Simulation summary

crystal & case & theory & average length of the stretching bonds [Å] \\
\hline
α-cristobalite SiO2(101) with 4.9 single silanols per nm² & band of the O-H stretch of weakly hydrogen-bonded OH bonded to Si (2 modes per cell) at the reacting site before the step O-MoCl4* + BEt3 → O-MoEtCl3* + BEt2Cl (earlier: MoCl5 binds at O-H and loses Cl as HCl), 1.6 nm² cell & rev-vdW-DF2 & 0.980 \\